DFT results

Crystal & Symmetry & System & Theory & Remark & E$_{surf}$ [J/m^2] \\
\hline
Ca2Sc4O7 & P-1 & (-112) surface & DFT-r2SCAN & - & 0.8 \\
Ga$_2$Be$_3$Fe$_6$Si$_5$ (112) & P4/mmm, No. 123 & - & DFT-PBEsol & - & 2.0 \\
Sr$_3$BO$_3$P (10$\bar{1}$2) & P6$_3$/mmc, No. 194 & - & DFT-r2SCAN & may be polar & 1.4 \\
CuZrHf (100) & C2/m, No. 12 & - & DFT-r2SCAN & - & 1.8 \\
quartz-type germanium dioxide (0001) & - & - & DFT-r2SCAN & - & 0.8 \\
Au$_2$SbAsTe$_2$ (010) & P2$_1$/c, No. 14 & - & DFT-r2SCAN & - & 0.2 \\
LiZr3TaN6 & C2 & (10-1) surface & DFT-r2SCAN & - & 1.2 \\
CdAgSCl (211) & P4/mmm, No. 123 & - & DFT-r2SCAN & perhaps lowered by a distortion & 0.3 \\
TeSe (010) & P1, No. 1 & - & r2SCAN+rVV10 & - & 0.2 \\
rhenium triboride (ReB$_3$) & P$\bar{6}$m2, No. 187 & (10$\bar{1}$1)-oriented surface & DFT-PBEsol & - & 3.8 \\
germanium ditelluride (GeTe$_2$) & I$\bar{4}$2d, No. 122 & (101)-oriented surface & DFT-r2SCAN & - & 0.2 \\
LuWB4 & Pbam & (010) surface & DFT-r2SCAN & - & 2.9 \\
Sn$_2$Rh$_3$Ge (0001) & P$\bar{6}$, No. 174 & - & DFT-r2SCAN & - & 1.2 \\
lead hafnate (PbHfO$_3$) & R$\bar{3}$, No. 148 & (0001)-oriented surface & DFT-r2SCAN & - & 0.0 \\
lithium telluride (Li$_2$Te) & P6$_3$/mmc, No. 194 & (11$\bar{2}$3)-oriented surface & r2SCAN+rVV10 & - & 0.3 \\
Cs2MoSiN4 & F-43m & (110) surface & DFT-r2SCAN & - & 0.7 \\